Simulation summary

Q: What does HSE12s give for the (100) surface plane of Hf$_{2}$TiN (hafnium titanium nitride) (Immm, orthorhombic) (t$_{film}$ = 11.3 Å)?
A: The computed band gap E$_{g}$ is 0.0 eV.

Task: estimate the HSE06 result for Be$_{2}$Si$_{2}$NAs$_{3}$ (C2, monoclinic).
Answer: computed band gap E$_{g}$ 1.4 eV

Q: What does HSE03 give for the (110) surface plane of Ca-Sc-Ga compound CaSc$_{4}$Ga$_{5}$ (P4/mmm, tetragonal) (t$_{film}$ = 9.5 Å)?
A: The computed band gap E$_{g}$ is 0.0 eV.

Q: What does LDA give for a (0001) film of Fe7Ni2 (about 7 Å thick ({111} on the underlying cubic axes), with Mn for the outermost Fe)?
A: The computed band gap E$_{g}$ is 0.0 eV.